1. FeCoPd4Ni5 (space group Cm), ε_biax = +1.5% in the (001) plane: DFT-PBEsol average volume per atom 12 Å3/atom